{"compound": "Ba3Sc4O9", "space_group": "R-3m", "system": "wavelength: 589", "method": "HSE06 with independent particles", "HSE06 absorption coefficient at 589 nm [per μm]": 0, "HSE06 high-frequency dielectric constant in the independent-particle approximation": 3.87, "HSE06 Abbe number": 38.0}